{"compound": "gaseous tBuCl", "system": "name: tert-butyl chloride", "method": "G0W0@ωB97X-D3(BJ)//ωB97X-D3(BJ)", "remark": "not checked against measurements", "binding energy of occupied level 9 (counted from the highest, with levels of like energy grouped) [eV]": 22.8, "binding energy of occupied level 10 (counted from the highest, with levels of like energy grouped) [eV]": 23.9, "binding energy of occupied level 11 (counted from the highest, with levels of like energy grouped) [eV]": 26.9}
{"compound": "gaseous CHFBrI", "system": "name: bromofluoroiodomethane", "method": "G0W0@ωB97X-D3(BJ)//ωB97X-D3(BJ)", "remark": "not checked against measurements", "binding energy of occupied level 9 (counted from the highest, with levels of like energy grouped) [eV]": 21.2, "binding energy of occupied level 10 (counted from the highest, with levels of like energy grouped) [eV]": 23.2, "binding energy of occupied level 11 (counted from the highest, with levels of like energy grouped) [eV]": 26.1, "binding energy of occupied level 12 (counted from the highest, with levels of like energy grouped) [eV]": 38.7}